Computed values

Task: estimate the r²SCAN+rVV10 result for rhombohedral Ba$_2$IrGa (R3m).
Answer: shear modulus 4.3 GPa, Young's modulus 12.2 GPa, Poisson ratio 0.40, density 6.15 g/cm³, hydrostatic bulk modulus 18.0 GPa and universal anisotropy index 9.9

Task: estimate the DFT-r2SCAN result for Ca3Pt4Si4 (Immm).
Answer: interband ε2 (0.5 eV) 78, interband ε2 (0.75 eV) 54, interband ε2 (1 eV) 34, interband ε2 (1.25 eV) 24, interband ε2 (1.5 eV) 18 and interband ε2 (2 eV) 10